Simulation summary

CoCu [R-3m], (11-20) surface, 6.2 Å film by SevenNet-0 (machine-learned potential) => specific surface energy 1.92 J m-2